Q: What does PBE give for In₄GaN₂As₃ (R3m, no. 160)?
A: The calculated density is 5.744 g/cm^3, the ⟨d_NN⟩ is 2.322 Å, the lattice parameter a is 3.969 Å, the lattice parameter c is 49.71 Å and the ⟨d_NN⟩ (N site, 4-fold coordination) is 2.289 Å.

Q: What does SevenNet-l3i5 (machine-learned potential) give for Ba₂HfPbO₆ (I4/m, no. 87)?
A: The single-crystal elastic constant C44 is 6.87 GPa, the Hill-averaged Poisson ratio is 0.396, the isotropic aggregate V_P is 4.637 km s⁻¹, the speed of sound (shear waves, polycrystal) is 1.922 km s⁻¹ and the Debye temperature from elastic constants is 259.2 K.

Task: estimate the PBEsol result for C14 Laves phase TiFe₂ (P6₃/mmc, no. 194) (+2% uniaxial strain parallel to [11-20]).
Answer: total magnetic moment per atom 0.38 μ_B/atom

Q: What does PET-OMAD-S (machine-learned potential) give for ordered In₀.₅Ga₀.₅N (P3m1, no. 156) (at p = 6 GPa)?
A: The volume is 12.9 Å3/atom.

Task: estimate the MACE-MPA-0 (machine-learned potential) result for K₃NbO₈ (I-42m, no. 121).
Answer: volume 16.3 Å3/atom

Q: What does PBE give for Zn₆SeS₂Te₃ (P31m, no. 157)?
A: The direction-averaged hole mass m_h (harmonic mean) is 0.220 m_0.

Task: estimate the LDA result for wurtzite AlAs (remark: doubtful: it includes the strain energy of another functional's geometry).
Answer: total energy per atom referenced to the zinc-blende (B3) structure 4.55 meV/atom

Task: estimate the optB88-vdW result for Hf2NbCN2 (Imm2).
Answer: theoretical bandgap energy 0.00 eV

Q: What does MACE-MPA-0 (machine-learned potential) give for Co₃PdPt₂ (P3m1, no. 156)?
A: The volume is 13.7 Å3/atom.

Q: What does PBEsol give for Sr₂HfPbO₆ (Amm2, no. 38) (at the lattice parameters of Sr₂HfTiO₆) (remark: doubtful)?
A: The direction-averaged hole mass m_h (harmonic mean) is 0.700 m_0.

Q: What does PBE give for Hf4Zr3C3N4 (I4mm) (+2% uniaxial strain along [100], other dimensions held)?
A: The average DOS within approximately ±0.4 eV of the Fermi level is 0.244 states/eV per atom, the strain energy per atom is 6.796 meV/atom and the uniaxial stress (tension positive) is 9.042 GPa.

Q: What does PET-OMAD-S (machine-learned potential) give for ordered Hf₀.₅Ti₀.₅S₂ (Cmmm, no. 65) (ε_biax = +3% in the (001) plane)?
A: The strain energy per atom is 15.81 meV/atom and the direction-averaged in-plane stress σ_ip (positive for tension) is 3.973 GPa.

Q: What does PBE give for YZr₂Ni₃Al₃ (Imm2, no. 44) (ε_biax = -1.2% in the (001) plane)?
A: The average DOS within approximately ±0.4 eV of the Fermi level is 0.578 states/eV per atom and the direction-averaged in-plane stress σ_ip (positive for tension) is -2.573 GPa.

Q: What does PBE+D3(BJ) give for In3GaSe4 (P3m1) (-1% uniaxial strain along [1-100])?
A: The mean transverse strain ε_trans is 0.246 %.

Q: What does MACE-MPA-0+D3(BJ) (machine-learned potential) give for SnSi₅C₆ (P3m1, no. 156) (+2.4% uniaxial strain parallel to [0001])?
A: The volume is 11.4 Å3/atom.

Task: estimate the PET-OMat-S (machine-learned potential) result for InPtZn (Imma, no. 74) (+2.4% uniaxial strain parallel to [001]).
Answer: volume 17.8 Å3/atom

Q: What does PBEsol give for Mg₆ZnS₇ (R-3m, no. 166)?
A: The effective mass of electrons is 0.40 m_0.

Q: What does r2SCAN give for Ti (Im-3m, no. 229)?
A: The average DOS within approximately ±0.2 eV of the Fermi level is 2.225 states/eV per atom, the average Fermi velocity is 3.005 10⁵ m/s and the energy relative to hcp is 138.0 meV/atom.

Task: estimate the GW (G0W0 from PBE) result for InS (C2/m, no. 12).
Answer: theoretical minimum direct band gap 2.041 eV
When InS (β, orthorhombic) is measured, the smallest direct gap is 2.58 eV.

Q: What does EAM (force field) give for ZrTa₂ (I4/mmm, no. 139) (-1.5% uniaxial strain parallel to [001])?
A: The lowest ω_opt(Γ) (< 0 if imaginary) is 125.9 1/cm.

Q: What does PBE give for L12 Pt₃In (Pm-3m, no. 221)?
A: The average DOS within approximately ±0.2 eV of the Fermi level is 0.782 states/eV per atom and the average Fermi velocity is 3.788 10⁵ m/s.

Task: estimate the EAM (force field) result for PdAu (R-3m, no. 166) (+2.4% uniaxial strain parallel to [1-100]).
Answer: strain energy per atom 2.685 meV/atom and uniaxial stress (tension positive) 2.241 GPa

Q: What does SCAN give for a sheet of PdTaNbS₆?
A: The E_vac − E_F is 5.73 eV.

Q: What does MACE-MPA-0 (machine-learned potential) give for ordered Ta₀.₅Nb₀.₅O₂ (P2₁/c, no. 14)?
A: The volume is 11.2 Å3/atom.